Computed values

Calculations on the reaction H* + H* → H2(g) (recombinative desorption) at the two atoms of one dimer (Ge-H and Ge-H) on H-covered Si(001)-2×1, with its top two layers of Ge (in-plane supercell area 2.36 nm²) with rev-vdW-DF2//r²SCAN+rVV10 (remark: r2SCAN+rVV10 missed its lab check on barriers; a higher saddle may lie on the way; a lower path may exist; other bonds change too; the surface rearranged as it relaxed) yield an activation energy of 2.00 eV and a reverse barrier from the adsorbed products of 1.06 eV. With rev-vdW-DF2//r²SCAN+rVV10, we obtain for the reaction Si3H8 → SiH(SiH3)2* + H* (opening one of the surface's Si-O bonds) on dried a-SiO2 substrate with strained Si exposed at the surface and free OH at 1.4 groups/nm² (in-plane cell area 1.45 nm²) (remark: r2SCAN+rVV10 missed its lab check on barriers; one patch of a glass that a learned potential made; the slab has a lower form) an E_a from the adsorbed state of 0.46 eV and an apparent barrier (transition state vs. separated reactants) of -0.07 eV.